Simulation summary

Calculations on CrTa4NbB6 [P2/m] with optB88-vdW yield a density of states within about 0.4 eV of the Fermi level of 0.308 states/eV per atom.
With HSE06, we obtain for V12Cu3Ni [I4/mmm] (on the lattice of Ti12Cu3Ni) a density of states within about 0.4 eV of the Fermi level of 0.925 states/eV per atom.
With LAK, we obtain for B₃NAs₂ [#156] a density of states within about 0.4 eV of the Fermi level of 0.017 states/eV per atom.
With r2SCAN, we obtain for Sn₃Fe₁₃ [#221] a density of states within about 0.4 eV of the Fermi level of 0.584 states/eV per atom, a spin polarisation near the Fermi level of -43.14 % and a largest spin moment on one atom of 2.893 μB.
With LDA, we obtain for WMoTa₂S₈ [#25] a density of states within about 0.4 eV of the Fermi level of 0.473 states/eV per atom.
Calculations on Cu₉PtAg₂Ni₃ [#8] with HSE06 yield a density of states within about 0.4 eV of the Fermi level of 0.243 states/eV per atom, a spin polarisation near the Fermi level of -6.14 % and a largest spin moment on one atom of 0.940 μB.
With r2SCAN, we obtain for Ge₇Si₆C₃ [#160] (under 3 GPa pressure) a density of states within about 0.4 eV of the Fermi level of 0.112 states/eV per atom.
Calculations on In7Pb5 [Pmm2] with r2SCAN yield a density of states within about 0.4 eV of the Fermi level of 0.444 states/eV per atom.